DFT results

Ta5MoN6 [P-62m] / PET-OMat-S (machine-learned potential) (remark: without LO-TO splitting) / highest optical phonon frequency at Γ: 606 cm^-1
Sn6SiC [P3m1, #156], +1.5% biaxial strain in the (0001) plane / LDA (remark: without LO-TO splitting) / highest optical phonon frequency at Γ: 545 cm^-1
Cd5SSe3Te [Imm2, #44] / r²SCAN (remark: without LO-TO splitting) / highest optical phonon frequency at Γ: 253 cm^-1
NiAs-type MgSe / LDA (remark: without LO-TO splitting) / highest optical phonon frequency at Γ: 376 cm^-1